First-principles data

Within PBEsol, LaLuO7Zr2 (space group No. 74) is found to have a bulk modulus B of 173 GPa.